[r2SCAN with half a core hole] amorphous phase of In-Ga-Zn-O with 5:1:6 cation stoichiometry, O atom (neighbours In at 2.06 Å (which has 6 O), In at 2.07 Å (5 O), Zn at 2.25 Å (5 O), In at 2.27 Å (6 O)), defect-free, quenched sample 1, 1 eV broadening, energy scale calibrated to ZnO's measured peak (remark: such values missed their lab check; a learned potential made the glass): leading-edge position of the O K-edge XAS at σ_abs = 0.25 Mb = 531.56 eV, absorption-weighted mean photon energy ⟨E⟩ at the O K edge from 528 to 548 eV = 538.45 eV, O K-edge XAS peak position (1st of 2 peaks) = 534.0 eV, absorption peak position E_peak at the O K edge (peak 2 of 2) = 539.7 eV
[r2SCAN with half a core hole] amorphous indium-zinc oxide (1:1 In:Zn), O atom (neighbours Zn at 2.07 Å (which has 5 O), Zn at 2.09 Å (4 O), In at 2.12 Å (6 O), In at 2.18 Å (6 O)), defect-free, quenched sample 4, 1 eV broadening, energy scale calibrated to ZnO's measured peak (remark: such values missed their lab check; a learned potential made the glass): leading-edge position of the O K-edge XAS at σ_abs = 0.25 Mb = 531.39 eV, absorption-weighted mean photon energy ⟨E⟩ at the O K edge from 528 to 548 eV = 538.38 eV, O K-edge XAS peak position (1st of 3 peaks) = 534.7 eV, absorption peak position E_peak at the O K edge (peak 2 of 3) = 538.7 eV, energy of the 3rd of 3 peaks in the O K-edge XAS spectrum = 541.6 eV
[LAK with a full core hole on r2SCAN geometries] amorphous InGaZnO4, O atom (neighbours Ga at 1.84 Å (which has 4 O), Zn at 2.00 Å (4 O), Zn at 2.10 Å (5 O), Zn at 2.22 Å (5 O)), defect-free, quenched sample 5, 1 eV broadening, energy scale calibrated to ZnO's measured peak (remark: such values missed their lab check; a learned potential made the glass): leading-edge position of the O K-edge XAS at σ_abs = 0.25 Mb = 532.28 eV, absorption-weighted mean photon energy ⟨E⟩ at the O K edge from 528 to 548 eV = 538.47 eV, O K-edge XAS peak position (1st of 3 peaks) = 534.4 eV, absorption peak position E_peak at the O K edge (peak 2 of 3) = 541.8 eV, energy of the 3rd of 3 peaks in the O K-edge XAS spectrum = 545.6 eV
[r2SCAN with half a core hole] amorphous In2O3, O atom (of a hydroxyl; neighbours In at 2.19 Å (which has 5 O), In at 2.25 Å (5 O), In at 2.54 Å (6 O); H at 0.978 Å; 0.98 Å from the defect) at interstitial H (charge +1; as a hydroxyl; nearest metals In at 2.6 Å, In at 2.6 Å, In at 2.6 Å, In at 3.1 Å and In at 3.5 Å), 1 eV broadening, energy scale calibrated to ZnO's measured peak (remark: such values missed their lab check; a learned potential made the glass): leading-edge position of the O K-edge XAS at σ_abs = 0.25 Mb = 533.11 eV, absorption-weighted mean photon energy ⟨E⟩ at the O K edge from 528 to 548 eV = 539.72 eV, O K-edge XAS peak position (1st of 3 peaks) = 536.7 eV, absorption peak position E_peak at the O K edge (peak 2 of 3) = 538.8 eV, energy of the 3rd of 3 peaks in the O K-edge XAS spectrum = 540.1 eV